Calculated properties

Si(110), with one H on each top Si atom, band of the antisymmetric Si-C stretch of CH3 bonded to Si (mixed with the rock of CH3 bonded to Si; 2 modes per cell) at the reacting site after the step Si-H* + SiMe3(NMe2) → Si-SiMe3* + HNMe2, 1.3 nm² cell by rev-vdW-DF2 (remark: the product may have lower forms) → mean length of the stretching bonds 1.886 Å
OH-terminated α-cristobalite SiO$_{2}$(101) with 4.9 single Si-OH groups per nm², band of the O-H stretch of hydrogen-bonded OH bonded to Si (one mode per cell) at the reacting site after the step O-H* + HfCl4 → O-HfCl3* + HCl, 1.6 nm² per periodic cell by PBEsol (remark: the product may have lower forms) → mean length of the stretching bonds 0.985 Å
(0001) face of beta-Si$_{3}$N$_{4}$ carrying 6.0 NH$_{2}$ sites and 6.0 NH sites per nm², band of the C-C stretch of CH3 bonded to C (mixed with the rock of CH3 bonded to C; bend of CH bonded to two C and Ru; one mode per cell) at the reacting site after the step N-H* + Ru(EtCp)(dmpd) → N-Ru(EtCp)* + Hdmpd (dmpd = 2,4-dimethylpentadienyl), 1.5 nm² per periodic cell by r2SCAN+rVV10 (remark: the product may have lower forms) → mean length of the stretching bonds 1.524 Å, Cartesian force constant between the bond's two atoms (along the bond) 18.3 eV/Å², share of the named motion in the band 39 %
Ru(0001)-(2×2)-O (hcp hollow, 1/4 ML), band of the antisymmetric C-H stretch of CH3 bonded to In (4 modes per cell) at the reacting site after the step InMe3 → InMe2* + Me*, 1.0 nm² per periodic cell by rev-vdW-DF2 (remark: the product may have lower forms) → mean length of the stretching bonds 1.100 Å